When AgPbSb (F4̄3m) is calculated with LDA, the calculated energy gap is 0.0 eV.
When In₂GaP₂Sb (P3m1) is calculated with vdW-DF-cx, the N(E) within ~0.2 eV of EF is 0.101 states/eV per atom.
When AgAu₂Al (Cm) is calculated with PBEsol (remark: doubtful: it relaxed to a cell whose proportions differ from the given one's by over 8%), the Poisson's ratio (Hill) is 0.389, the longitudinal acoustic velocity (polycrystalline average) is 3.741 km s⁻¹, the shear sound speed (polycrystalline) is 1.596 km s⁻¹ and the Debye characteristic temperature from elastic data is 211.7 K.
We ran PBEsol on GeTiO₄ (Cc) ((100) biaxial strain, ε∥ = +2%, ε⊥ = 0) and found that its min. optical phonon freq. at Γ (imag. as negative) is 19.03 cm⁻¹.
We ran WC on Ni₉InSb₂ (P3̄m1) and found that its N(E) within ~0.4 eV of EF is 0.696 states/eV per atom.
When SrYNO (P4/mmm) (using the CaYNO cell parameters) is calculated with LDA, the N(E) within ~0.2 eV of EF is 0.018 states/eV per atom.
When HgZn5Se2Te4 (P3m1) is calculated with LDA, the calculated direct band gap is 0.291 eV.
We ran PBEsol+DMFT on Hf₂Nb₂C₃N (Pmmm) and found that its largest long-lived d-shell local moment in the paramagnetic state is 0.057 Bohr magnetons, its maximum equal-time d-shell moment is 1.643 Bohr magnetons and its quasiparticle mass enhancement 1/Z is 1.045.